According to r2SCAN, Na2In2Bi2Sb5As (space group Pm) has a net moment of 0.00 μB/atom.
According to r2SCAN, rhombohedral BiSbS3 (space group R3m) has an energy of formation of -0.31 eV/atom.
According to r2SCAN, trigonal Al4Ba3O9 (space group P-31c) has a net moment of 0.00 μB/atom.
According to r2SCAN, Cu2Ge2Te3 (space group R-3m) has an energy of formation of 0.03 eV/atom.
At the r²SCAN+U level, rhombohedral AlCuLa2O6 (space group R-3) shows a density of 6.82 g/cm³ and an energy above competing phases of 50 meV/atom.
At the r2SCAN level, monoclinic MgLi3GeP3(100) (space group Cc) (remark: may be polar) shows a surface energy of 0.72 J/m2.
According to HSE06, monoclinic SnCu2SrGeTe4 (space group Cm) has a theoretical least direct gap of 0.55 eV.
According to r2SCAN, cubic V2Ta3TiC (space group Fd-3m) has a shear modulus of 91 GPa and a Young's modulus of 234 GPa.
Experiment gives La2O3 (P-3m1) a density of 6.48 g/cm³ (hexagonal, X-ray cell dimensions) and a cohesive energy of 7.04 eV per atom. At the r2SCAN level, hexagonal La2O3 (space group P-3m1) shows a density of 6.58 g/cm³, an energy above competing phases of -446 meV/atom and a cohesive energy of 6.96 eV/atom.
At the r2SCAN level, Sc2IrPt (space group P4/mmm) shows a volume of 17.1 Å³/atom.
At the r²SCAN+rVV10 level, tetragonal BiHfSb (space group P4/nmm) shows a bulk modulus of 90 GPa.
According to rev-vdW-DF2, tetragonal SnGeSbP (space group P4mm) has a density of 5.89 g/cm³, an energy above competing phases of 79 meV/atom and a states at Fermi level of 0.41 per eV per atom.
According to r2SCAN, KLi2Ba4Ru2H15 (space group P-3m1) has a shear modulus of 22.6 GPa and a Young's modulus of 56.3 GPa.
At the PBEsol level, the (10-17) surface of BaPt2Au (space group R-3m) shows a work function of 2.63 eV.
In experiments on Hg3Cs2Se4 (Ibam), the band gap is 2.6 eV. According to HSE06, orthorhombic Hg3Cs2Se4 (space group Ibam) has a theoretical least direct gap of 2.27 eV.
Experiment gives ReSi (FeSi type, P213) a band gap of 0 eV (a metal, no gap). According to r2SCAN, hexagonal ReSi (space group P-6m2) has a theoretical band gap of 0.00 eV.
At the r2SCAN level, monoclinic CoSbTe (space group P2/m) shows a bulk modulus of 96 GPa.
According to strained cells' stresses (r²SCAN+rVV10), monoclinic SnPbS2 (space group P2_1/c) (temperature: 600, bands: hse06, carriers: electrons, doping: 19) has a longitudinal modulus, as AMSET was given it of 63 GPa.
At the PBEsol level, rhombohedral MgLa2Si2S2(10-14) (space group R-3m) shows a work function of 3.52 eV.
At the r²SCAN+rVV10 level, BaLa2Au2ZnSb4 (space group I-42d) shows a net moment of 0.00 μB/atom.
According to r²SCAN+rVV10, tetragonal SnBaTl2Te4 (space group P-42_1c) (temperature: 600, phases: crystal) has a volume of the crystal at 600 K, by ab initio dynamics of 36.95 Å³ per atom.
When AgAlS2 (I-42d) is measured, the band gap is 3.13 eV (chalcopyrite). According to r2SCAN, chalcopyrite AgAlS2 (space group I-42d) has a theoretical least direct gap of 2.52 eV.
According to phonons alone in r²SCAN, at 300 K, monoclinic ZnRh8Si3 (space group Pm) (spin-orbit: if heavy) has a phonon-limited resistivity at 300 K of 55.48 μΩ cm and a mean free path of electrons at 300 K of 3.4 nm.
According to r2SCAN, triclinic Ti3Al2MgO10 (space group P-1) has a net moment of 0.00 μB/atom.